{"compound": "single-layer α-In2Se3", "system": "at +1% biaxial strain, in a form with sixfold metals and the middle anion centred (AbCaB), on the polar form's lattice", "method": "PBEsol", "remark": "not checked against measurements", "energy relative to the polar form [meV per 5-atom cell]": 110.72}
{"compound": "monolayer Ga2Se3 in the α-In2Se3 structure", "system": "at -4% biaxial strain, in a form with sixfold metals and the middle anion moved along a lattice vector, on the polar form's lattice", "method": "r2SCAN", "remark": "not checked against measurements", "energy relative to the polar form [meV per 5-atom cell]": 87.54}
{"compound": "monolayer Ga2S3 in the α-In2Se3 structure", "system": "at +4% biaxial strain, in a form with sixfold metals and the middle anion moved along a lattice vector, on the polar form's lattice", "method": "r²SCAN+rVV10", "remark": "not checked against measurements", "energy relative to the polar form [meV per 5-atom cell]": 9.77}
{"compound": "an α-In2Se3-type monolayer of In2S3", "system": "at -4% biaxial strain, in a form with sixfold metals and the middle anion moved along a lattice vector, on the polar form's lattice", "method": "PBEsol", "remark": "not checked against measurements", "energy relative to the polar form [meV per 5-atom cell]": -141.30}